r2SCAN meta-GGA gives Al2 Ga2 In1 Sb5 (C2) a magnetization M of 0.00 Bohr magnetons per atom.

r2SCAN meta-GGA predicts that Ag1 Pd1 (Fd3̄m) has a magnetization M of 0.00 Bohr magnetons per atom.

DFT (PBEsol) gives SrBiF6 (Cmme) a magnetization M of 0.00 Bohr magnetons per atom.

DFT (PBE) gives Au1 Nb2 V1 (Ama2) a magnetization M of 0.28 Bohr magnetons per atom.

r2SCAN meta-GGA gives P3 Tc1 (Pnma) a magnetization M of 0.00 Bohr magnetons per atom.

r2SCAN meta-GGA predicts that Co3GeSi2 (P212121) has a magnetization M of 0.00 Bohr magnetons per atom.

r2SCAN meta-GGA predicts that PdBeAs (P4/nmm) has a magnetization M of 0.00 Bohr magnetons per atom.

r2SCAN meta-GGA predicts that Cs1 Na1 Sn2 (C2/c) has a magnetization M of 0.00 Bohr magnetons per atom.

r²SCAN+D4 gives Pt2 Th1 (I4/mmm) a magnetization M of 0.00 Bohr magnetons per atom.

r2SCAN meta-GGA predicts that CrB-type VB has a magnetization M of 0.00 Bohr magnetons per atom.

r²SCAN+rVV10 predicts that Cu3 I6 In1 (P3̄1m) has a magnetization M of 0.00 Bohr magnetons per atom.

r²SCAN+U predicts that Cl6 Cs2 La1 (Fm3̄m) has a magnetization M of 0.11 Bohr magnetons per atom.

DFT (PBE) gives Ba3 Te5 Ti1 (P6₃/mcm) a magnetization M of 0.00 Bohr magnetons per atom.

DFT (PBE) gives Ag2 Mg3 S4 (I222) a magnetization M of 0.00 Bohr magnetons per atom.

DFT (PBE) gives I1 La2 Mn2 (P4/mbm) a magnetization M of 1.11 Bohr magnetons per atom.

r²SCAN+rVV10 gives H1 O3 P1 Sn1 (Cc) a magnetization M of 0.00 Bohr magnetons per atom.

DFT (PBE) gives Cs2PtI6 (Fm-3m) a magnetization M of 0.00 Bohr magnetons per atom.

DFT (PBE) predicts that C1 Co1 Fe2 Zn1 (P4/mmm) has a magnetization M of 0.65 Bohr magnetons per atom.

r2SCAN meta-GGA gives Be1 Ir1 Os1 Ta1 (F4̄3m) a magnetization M of 0.00 Bohr magnetons per atom.

r2SCAN meta-GGA predicts that Ba2V3RuAs4 (C2/m) has a magnetization M of 0.00 Bohr magnetons per atom.

r2SCAN meta-GGA predicts that Rb2CdF4 (I4/mmm) has a magnetization M of 0.00 Bohr magnetons per atom.

DFT (PBEsol) predicts that As1 V7 (Im3̄m) has a magnetization M of 0.00 Bohr magnetons per atom.

r²SCAN+U+rVV10 gives Cl6 Co1 K2 (I4/mmm) a magnetization M of 0.00 Bohr magnetons per atom.

r²SCAN+U predicts that Bi1 Co2 F9 (C2) has a magnetization M of 0.00 Bohr magnetons per atom.

r²SCAN+U predicts that F4 Li2 Mg1 (C2/m) has a magnetization M of 0.00 Bohr magnetons per atom.

r²SCAN+rVV10 predicts that Ba1 Ru1 Si1 (P4/nmm) has a magnetization M of 0.00 Bohr magnetons per atom.

r2SCAN meta-GGA gives Al2 La2 Mg1 (Cmmm) a magnetization M of 0.04 Bohr magnetons per atom.

r2SCAN meta-GGA gives Co3 O8 V3 (R3̄m) (remark: the magnetic order is undecided) a magnetization M of 0.29 Bohr magnetons per atom.

r²SCAN+rVV10 gives Ni1 Se1 Te1 (P3m1) a magnetization M of 0.00 Bohr magnetons per atom.

r2SCAN meta-GGA predicts that As1 Fe1 Sc1 (Pnma) has a magnetization M of 0.68 Bohr magnetons per atom.

r2SCAN meta-GGA predicts that Tc1 Ti2 Zn1 (Fm3̄m) has a magnetization M of 0.00 Bohr magnetons per atom.

r²SCAN+U predicts that Al2 O6 V3 (C2/m) (remark: the magnetic order is undecided) has a magnetization M of 0.00 Bohr magnetons per atom.